DFT results

With r2SCAN meta-GGA, we obtain for an In atom (bonded to 6 O; 2.56 Å from the defect) at interstitial H (charge +1; as a hydroxyl; nearest metals Zn at 2.3 Å, Zn at 2.5 Å, In at 2.5 Å, In at 2.6 Å and In at 2.8 Å) in amorphous form of InGaZnO4 (remark: not checked against measurements; a learned potential made the glass; without the cell's charged background, about 0.2 eV higher per unit of positive charge; with the core hole its sign may differ) an In 1s binding energy shift in the initial-state approximation, relative to the In mean in the pristine film of -0.47 eV and an initial-state ΔBE(In 1s) vs. the same atom without the defect of -0.21 eV.